Computed values

Compound  Case  Theory  Remark  Result
one selenium atom on free-standing monolayer hexagonal BN with a four-atom pore made by removing one N and its three neighbours  at its lowest-energy site  r2SCAN+rVV10  bonds of the sheet break open  magnitude of the largest atomic moment opposing the main one, in its PAW sphere 0.47 Bohr magnetons; largest local magnetic moment (magnitude, within the PAW sphere) 0.57 Bohr magnetons
free-standing monolayer 1H-MoS2 with a hole of one ring (three Mo and three S columns)  in a periodic sheet of 72 atoms  HSE06-D3(BJ) on r2SCAN+rVV10 geometries  -  magnitude of the largest atomic moment opposing the main one, in its PAW sphere 0.56 Bohr magnetons; largest local magnetic moment (magnitude, within the PAW sphere) 0.58 Bohr magnetons; computed gap between the filled and empty levels at Γ 0.88 eV